DFT results

tetragonal perovskite PbTiO$_3$, point defect Ta$_{\mathrm{Pb}}$
functional: r²SCAN with HSE06 band edges
remark: a further charge may be stable
most positive stable charge state: 3 e
lowest stable charge state q: 1 e

MgO (Fm-3m), interstitial Fe
functional: r²SCAN with HSE06 band edges
remark: a lower state may be missing
most positive stable charge state: 3 e
lowest stable charge state q: 0.00 e

ordered Ge$_{0.25}$Si$_{0.75}$ (#115), point defect Ga$_{\mathrm{Ge}}$, ordered alloy
functional: r²SCAN with HSE06 band edges
remark: this method missed its lab check
most positive stable charge state: 0.00 e
lowest stable charge state q: -1 e

monoclinic HfO$_2$, vanadium substitutional on hafnium
functional: DD-RSH-CAM
remark: this method missed its lab check
most positive stable charge state: 1 e
lowest stable charge state q: -2 e

ferroelectric orthorhombic ZrO$_2$, point defect Sb$_{\mathrm{Zr}}$
functional: r²SCAN with HSE06 band edges
remark: this method missed its lab check
most positive stable charge state: 1 e
lowest stable charge state q: -1 e

romarchite (SnO), point defect In$_{\mathrm{Sn}}$
functional: HSE06
remark: this method missed its lab check
most positive stable charge state: 0.00 e
lowest stable charge state q: -1 e

zinc-blende InSb (#216), point defect Hf$_{\mathrm{In}}$
functional: DD-RSH-CAM
remark: this method missed its lab check
most positive stable charge state: 1 e
lowest stable charge state q: 0.00 e

tungstenite (WS$_2$) (#194), point defect Ta$_{\mathrm{i}}$
functional: DD-RSH-CAM
remark: a lower state may be missing; a further charge may be stable; this method missed its lab check
most positive stable charge state: 2 e
lowest stable charge state q: -1 e